When InNaTe₂ (space group I4/mcm) is calculated with r2SCAN, of the electrons alone, at long wavelengths, the birefringence Δn is 0.489 and the RI is 2.862.